DFT results

Q: What does DFT (LDA) give for Al substituting for Sn in Cd2HfSnO6 (R3) (1 in 4) (remark: doubtful: the moment doesn't fit the electron count, so bands are partly filled on this k-mesh)?
A: The net μ$_{spin}$ per cell is 0.778 Bohr magnetons and the maximum local spin moment is 0.083 Bohr magnetons.

Q: What does GAM give for Si2CGe (Pmc21)?
A: The mean density of states in a window of roughly ±0.4 eV centred on E$_{F}$ is 0.067 states/eV per atom.

Task: estimate the DFT (r2SCAN) result for a (100) slab of tetragonal Cu1 Mg1 Se4 Zn2 (I$\bar{4}$2m) (thickness t = 14.0 Å).
Answer: mean nearest-neighbour distance 2.418 angstrom, separation of the film's two opposite outermost atomic planes 14.41 angstrom and minimum nearest-neighbour distance 2.369 angstrom

Q: What does DFT (PBEsol) give for a (100) slab of orthorhombic Ge1 Mn5 (Cmmm) (thickness t = 7.4 Å) (remark: doubtful)?
A: The mean density of states in a window of roughly ±0.2 eV centred on E$_{F}$ is 1.084 states/eV per atom, the spin polarisation of the electronic states near the Fermi level is 11.41 % and the maximum local spin moment is 2.373 Bohr magnetons.

Task: estimate the DFT (PBEsol) result for orthorhombic Al1 Hf2 Zr3 (Amm2).
Answer: mean density of states in a window of roughly ±0.4 eV centred on E$_{F}$ 0.908 states/eV per atom and mixing energy relative to Hf$_{5}$Al and Zr$_{5}$Al in the P$\bar{6}$2m structure 1.389 meV per atom

Q: What does AM05 give for MgCdSc3Ag (I4/mmm)?
A: The calculated bandgap is 0.00 eV.

Task: estimate the r2SCAN+D3(BJ)-ATM result for monoclinic F1 La1 O4 Te1 (C2/m).
Answer: calculated bandgap 3.79 eV

Task: estimate the hybrid DFT (HSE06) result for a (10$\bar{1}$1) slab of rhombohedral Co6 V7 (R$\bar{3}$m) (thickness t = 11.9 Å).
Answer: workfunction 4.15 eV

Q: What does MVS give for W substituting for Al in MgAl2O4 (Cmcm) (1 in 12)?
A: The net μ$_{spin}$ per cell is 3.03 Bohr magnetons and the maximum local spin moment is 2.265 Bohr magnetons.

Task: estimate the DFT (PBEsol) result for a thin film exposing the (10$\bar{1}$0) face of Al3 Ir2 Pd1 Zr3 (around 12 Å in thickness, indices relative to the ordered structure's axes, outermost Zr exchanged for Ta).
Answer: mean nearest-neighbour distance 2.616 angstrom, separation of the outermost nuclei along the surface normal 10.45 angstrom and shortest interatomic distance between a substituted site and the remainder of the film 2.548 angstrom

Q: What does DFT (r2SCAN) give for substitutional boron on the zinc site in LiNbO3-type ZnSnO$_{3}$ (1 in every 8 substituted)?
A: The substitutional energy is 0.43 eV.

Task: estimate the r2SCAN+D3(BJ) result for a 2D sheet of orthorhombic Br2 O1 V1 (Immm) (3-layer-thick film).
Answer: electron affinity (EA) 6.43 eV